Simulation summary

r2SCAN+rVV10 gives a surface Ga atom (bonded to 3 As, and to N of the adsorbate; 0.2 Å below the adsorbate-free surface's top heavy atom) beside intact adsorbed SiMe3(NHSiMe3) on clean (110) surface of GaAs (adsorbed at an areal density of 0.74/nm²) a Ga-As bond length (min) of 2.46 Å, a max. Ga-As bond distance of 2.49 Å and a bond length between surface Ga and adsorbate N of 2.24 Å.
r2SCAN+rVV10 predicts that a surface Ga atom (bonded to 2 As, and to O of the adsorbate; 0.8 Å below the adsorbate-free surface's top heavy atom) beside adsorbed atomic O on clean (110) surface of In0.5Ga0.5As (adsorbed at an areal density of 0.69/nm²) (remark: the alloy is an ordered stand-in; a bond of the surface opens) has a Ga-As bond length (min) of 2.38 Å, a max. Ga-As bond distance of 2.39 Å and a bond length between surface Ga and adsorbate O of 1.81 Å.